- ScSe3Y in Cmcm: DFT-HSE06 lattice thermal conductivity in its best direction at 300 K by the Boltzmann equation in HSE06 3.03 W/(m K)
- lithium iodate in P6_3, temperature: 300: DFT-HSE06 lattice thermal conductivity in its best direction at 300 K by the Boltzmann equation in HSE06 1.81 W/(m K), mean lattice thermal conductivity with one isotope of each element at 300 K by the Boltzmann equation in HSE06 1.77 W/(m K), share of the heat-carrying phonons' scattering that is by four-phonon collisions at 300 K by the Boltzmann equation in HSE06 14.9 %, free path beyond which half of the heat is carried at 300 K by the Boltzmann equation in HSE06 4.3 nm, lattice thermal conductivity along a at 300 K by the Boltzmann equation in HSE06 1.75 W/(m K), lattice thermal conductivity along b at 300 K by the Boltzmann equation in HSE06 1.75 W/(m K); vs experiment: thermal conductivity 1.27 W/(m K) (in the basal plane, 300 K)